[r2SCAN] PtPbSbO6 (P312): lowest optical phonon frequency at Γ (imaginary shown as negative) = 92.43 cm^-1
[evGW0@r2SCAN] Al5P2AsSb2 (I-4m2): calculated Eg^dir = 1.639 eV